First-principles data

hexagonal zirconium (P6₃/mmc, #194), silicon at a substitutional site by r2SCAN meta-GGA → magnetic moment on the Si atom 0.0 Bohr magnetons, Ω_rel -14.9 Å3, shortest silicon-zirconium distance 3.06 angstrom
TiC (Fm-3m), Si migration by the vacancy mechanism, on C's site, paired with a vacancy of C by r2SCAN meta-GGA → magnetic moment of Si in the lowest-energy state 0.0 Bohr magnetons, defect relaxation volume in the ground state 11.7 Å3, d_min(Si-Ti) in the lowest-energy configuration 2.32 angstrom
tetragonal copper dialuminide (I4/mcm, #140), vacancy-mediated silicon diffusion, substitutional on the Al site, paired with V_Al by r2SCAN meta-GGA → magnetic moment of Si at the transition state 0.0 Bohr magnetons, defect relaxation volume in the saddle-point configuration 2.6 Å3, minimum Si-Cu distance at the transition state 2.40 angstrom, minimum Si-Al distance at the transition state 2.61 angstrom
Ti (P63/mmc), Si on Ti's site by r2SCAN meta-GGA → magnetic moment on the Si atom 0.0 Bohr magnetons, Ω_rel -7.2 Å3, shortest silicon-titanium distance 2.79 angstrom
trigonal tantalum hemicarbide (P-3m1, #164), vacancy-mediated silicon diffusion, substitutional on the Ta site, paired with V_Ta by r2SCAN meta-GGA → magnetic moment of Si in the lowest-energy state 0.0 Bohr magnetons, defect relaxation volume in the ground state -2.7 Å3, d_min(Si-Ta) in the lowest-energy configuration 2.66 angstrom, d_min(Si-C) in the lowest-energy configuration 2.99 angstrom
hexagonal vanadium aluminum carbide (P6₃/mmc, #194), vacancy-mediated silicon diffusion, substitutional on the Al site, paired with V_Al by r2SCAN meta-GGA → magnetic moment of Si at the transition state 0.0 Bohr magnetons, defect relaxation volume in the saddle-point configuration -2.9 Å3, minimum Si-Al distance at the transition state 2.65 angstrom, minimum Si-V distance at the transition state 2.66 angstrom